We ran r2SCAN on the Sn 3d core level of V3Sn (space group Pm-3n) (reference: white tin, in space group 141) and found that its core-electron binding energy (CEBE) measured from the Fermi level is 484.70 eV, its binding energy shift ΔE_B is -0.20 eV, its initial-state core-level shift is -0.48 eV and its final-state relaxation component of ΔBE is 0.28 eV.
We ran HSE06 on the Ir 4f7/2 core level of MnP-type iridium monosilicide and found that its core-electron binding energy (CEBE) measured from the Fermi level is 59.54 eV.
We ran r2SCAN on the Ge 3d core level of orthorhombic NbNiGe (space group #62) (reference: germanium, in space group 227) and found that its core-electron binding energy (CEBE) measured from the Fermi level is 28.40 eV, its binding energy shift ΔE_B is -0.96 eV, its initial-state core-level shift is -0.71 eV and its final-state relaxation component of ΔBE is -0.25 eV.
When the Hf 4f core level of tetragonal Hf₃Si₂ (space group #127) (reference: hafnium, in space group 194) is calculated with r2SCAN, the core-electron binding energy (CEBE) measured from the Fermi level is 13.80 eV, the binding energy shift ΔE_B is -0.40 eV, the initial-state core-level shift is -0.49 eV and the final-state relaxation component of ΔBE is 0.09 eV.
When the Hf 4f core level of cubic Hf₆Zn₆O (space group #227) (reference: hafnium, in space group 194) is calculated with r2SCAN, the core-electron binding energy (CEBE) measured from the Fermi level is 14.03 eV, the binding energy shift ΔE_B is -0.17 eV, the initial-state core-level shift is -0.11 eV and the final-state relaxation component of ΔBE is -0.06 eV.
When the Si 2p core level of Ti4GeSi7 (space group I212121) (reference: silicon, in space group 227) is calculated with r2SCAN, the core-electron binding energy (CEBE) measured from the Fermi level is 98.80 eV, the binding energy shift ΔE_B is 0.01 eV, the initial-state core-level shift is 0.39 eV and the final-state relaxation component of ΔBE is -0.38 eV.
When the Au 4f core level of orthorhombic AuAl (space group #62) (reference: gold, in space group 225) is calculated with r2SCAN, the core-electron binding energy (CEBE) measured from the Fermi level is 85.56 eV, the binding energy shift ΔE_B is 1.56 eV, the initial-state core-level shift is 1.56 eV and the final-state relaxation component of ΔBE is 0.00 eV.
We ran r2SCAN on the Cu 2p core level of B11 TiCu (reference: copper, in space group 225) and found that its core-electron binding energy (CEBE) measured from the Fermi level is 933.26 eV, its binding energy shift ΔE_B is 0.56 eV, its initial-state core-level shift is 0.74 eV and its final-state relaxation component of ΔBE is -0.18 eV.
When the Si 2p core level of orthorhombic GdNiSi₂ (space group #63) (reference: silicon, in space group 227) is calculated with r2SCAN, the core-electron binding energy (CEBE) measured from the Fermi level is 98.76 eV, the binding energy shift ΔE_B is -0.03 eV, the initial-state core-level shift is 0.34 eV and the final-state relaxation component of ΔBE is -0.38 eV.
When the Ta 4f core level of monoclinic Ta₆S (space group #15) (reference: tantalum, in space group 229) is calculated with r2SCAN, the core-electron binding energy (CEBE) measured from the Fermi level is 22.31 eV, the binding energy shift ΔE_B is 0.71 eV, the initial-state core-level shift is 0.64 eV and the final-state relaxation component of ΔBE is 0.07 eV.
When the Mg 2p core level of orthorhombic Mg₂Au (space group #62) (reference: magnesium, in space group 194) is calculated with r2SCAN, the core-electron binding energy (CEBE) measured from the Fermi level is 49.54 eV, the binding energy shift ΔE_B is 0.04 eV, the initial-state core-level shift is -0.25 eV and the final-state relaxation component of ΔBE is 0.29 eV.
We ran HSE06 on the W 4f7/2 core level of δ-tungsten carbide and found that its core-electron binding energy (CEBE) measured from the Fermi level is 31.32 eV.